Simulation summary

| Compound | Symmetry | Case | Theory | Remark | Result |
|---|---|---|---|---|---|
| Y6SbP2Se3 | P-1 | - | r²SCAN | - | average DOS within approximately ±0.4 eV of the Fermi level 0.313 states/eV per atom |
| Pd3Pt | P-6m2 | (11-20) face, 4.1 Å film | r²SCAN | - | surface energy σ 1.89 J m⁻² |
| Ga2Ni3Mn | P-3m1 | (10-10) face, 3.5 Å film | PBEsol+SOC | - | calculated electronic band gap 0.00 eV |
| LaAgGa2 | Cmcm | - | r²SCAN | - | volume per atom 21.4 Å³ per atom |
| Cu9Ag | Pmmm | neutral missing silver atom (v_{Ag}), 40-atom cell | GGA-PBEsol | - | average DOS within approximately ±0.4 eV of the Fermi level 0.301 states/eV per atom |
| Mn4Al3 | - | (001) film, about 10 Å thick ({100} on the underlying cubic axes) | GGA-PBEsol | - | WF 3.71 eV |
| Y2Au2Si3 | P21/m | neutral Si vacancy (6-fold site), 28-atom cell | GGA-PBEsol | - | average DOS within approximately ±0.4 eV of the Fermi level 0.312 states/eV per atom |
| Ni2Pt | Cmcm | (010) face, 11.0 Å film | optB88-vdW | doubtful: it includes the strain energy of another functional's geometry | surface energy σ 2.30 J m⁻² |
| Ti3CoS6 | R-3 | (11-20) surface, 8.6 Å film | r²SCAN | doubtful | mean NN distance 2.337 Å; z_max − z_min of the slab's atomic positions 8.521 Å; minimum nearest-neighbour distance 2.289 Å |
| FeMnCaC2 | Fdd2 | - | TM | - | average DOS within approximately ±0.4 eV of the Fermi level 0.540 states/eV per atom; spin polarisation near the Fermi level -29.56 %; maximum site-projected spin moment 0.835 μB |
| TiP-type ZrP | - | niobium substituting for zirconium (Nb_{Zr}), 1 in 16 | GGA-PBEsol | - | substitution energy E_sub 1.25 eV |
| Al2CuRh | Cmme | - | r²SCAN | - | average DOS within approximately ±0.4 eV of the Fermi level 0.108 states/eV per atom |